{"formula": "C3H9Al3NO14P3", "sg": "Cc", "xc": "r²SCAN+rVV10", "second-order elastic constant C46 [GPa]": -0.9}
{"formula": "orthorhombic Mn2B", "xc": "r²SCAN", "bulk modulus B_0 [GPa]": 222}
{"formula": "ZrFe2SiC", "sg": "Cmcm", "xc": "r²SCAN", "maximum spin moment within an atomic sphere [μB]": 1.78, "energy of the lowest competing magnetic order relative to the lowest altermagnetic order [meV per magnetic atom]": -62}
{"formula": "Ti3Nb2Mo3", "sg": "Immm", "xc": "r²SCAN", "imaginary dielectric function ε_2 (interband only) at 3 eV": 17, "imaginary dielectric function ε_2 (interband only) at 5 eV": 14}
{"formula": "LaRhSi", "sg": "P4/nmm", "xc": "r²SCAN", "average Bader charge of La [e]": 1.25, "average Bader charge of Rh [e]": -0.98, "average Bader charge of Si [e]": -0.27}
{"formula": "Na2RuOsO6", "sg": "P21/c", "xc": "r²SCAN", "per-atom electron population of the occupied Ru(4d) states": 5.7, "Ru 4d-band center vs. VBM (occupied states) [eV]": -4.68, "per-atom electron population of the occupied Os(5d) states": 5.2, "Os 5d-band center vs. VBM (occupied states) [eV]": -5.32, "per-atom electron population of the occupied O(2p) states": 4.9, "O 2p-band center vs. VBM (occupied states) [eV]": -4.31}
{"formula": "Na2InPuI6", "sg": "R3", "xc": "r²SCAN+rVV10 shifted to the HSE06 gap", "RI at 589 nm (polarization ⊥ c)": 2.25, "refractive index n in the crystallographic c direction at λ = 589 nm": 2.30}
{"formula": "AuAsSe", "sg": "P1", "xc": "r²SCAN", "real part ε_1 of the complex permittivity for 633 nm light": 4.5, "imaginary dielectric function ε_2(633 nm)": 8.4}
{"formula": "LaAg2Au2", "sg": "I4/mmm", "xc": "r²SCAN", "nearest-neighbour spacing d(Au–Au) [Å]": 2.77, "Ag–Au nearest-neighbor distance [Å]": 2.82, "La–Au nearest-neighbor distance [Å]": 3.20}
{"formula": "Ta4GeSiC2", "sg": "P-6m2", "xc": "r²SCAN", "per-atom electron population of the occupied Si(3p) states": 2.9, "normalized first moment of the occupied Si 3p projected density of states about E_F [eV]": -3.56, "per-atom electron population of the occupied C(2p) states": 3.3, "normalized first moment of the occupied C 2p projected density of states about E_F [eV]": -5.19}
{"formula": "Na2SeS", "sg": "P-6m2", "xc": "r²SCAN", "effective mass of electrons [mₑ]": 0.50}
{"formula": "Rb3TlTe4", "sg": "Immm", "xc": "HSE", "theoretical direct band gap [eV]": 0.79, "theoretical band gap in the presence of spin-orbit coupling [eV]": 0.42, "theoretical lowest direct energy gap with spin–orbit effects [eV]": 0.58}